Simulation summary

Boltzmann equation in r2SCAN+rVV10 gives Cd1 Te2 (Pa-3) (temperature: 300) a mean lattice thermal conductivity at 300 K by the Boltzmann equation in r2SCAN of 0.79 W/(m K), a lattice thermal conductivity in its worst direction at 300 K by the Boltzmann equation in r2SCAN of 0.79 W/(m K), a ratio of the best direction's lattice thermal conductivity to the worst's at 300 K by the Boltzmann equation in r2SCAN of 1.00, a mean width of the phonons, as a share of their frequency, at 300 K by the Boltzmann equation in r2SCAN of 6.80 % and a share of the lattice thermal conductivity that is tunnelling between modes at 300 K by the Boltzmann equation in r2SCAN of 22.00 %.

r2SCAN0 predicts that Ca5 Hg7 O12 (C2/c) has a theoretical least direct gap of 3.81 eV, a density of 7.29 g/cm³ and an energy above competing phases of 28 meV/atom.